Calculated properties

A Ga atom (bonded to 4 O; 3.67 Å from the defect) at an O vacancy holding one H (charge +1; as H on metal; the missing O was bonded to 3 In and 1 Zn; nearest metals In at 1.8 Å, In at 2.5 Å, In at 2.8 Å, In at 2.9 Å and Zn at 3.0 Å) in amorphous InGaZnO4 of low density (5.53 g/cm³) was studied in r2SCAN meta-GGA (remark: such values missed their lab check; a learned potential made the glass), where its quadrupole coupling C_Q of ⁷¹Ga equals -14.2 MHz and its field-gradient asymmetry η equals 0.74.